First-principles data

## AgNiO₂(001) slab (C2/c), 7.4 Å film
PBEsol results
N(E) within ~0.2 eV of EF: 0.312 states/eV per atom
spin polarization around the Fermi energy: 23.39 %
largest local spin magnetic moment μ_spin: 0.663 μB

## Ba6NO3F2 (C2/m), (010) surface, 5.9 Å film
PBEsol results
E_vac − EF: 1.98 eV